First-principles data

Calculations on monolayer CuLaP2Se6 with a CuInP2S6-type structure (in a form with no polar shift, on its own relaxed lattice) with LDA (remark: not checked against measurements) yield an E − E_polar of 136.56 meV per 10-atom cell.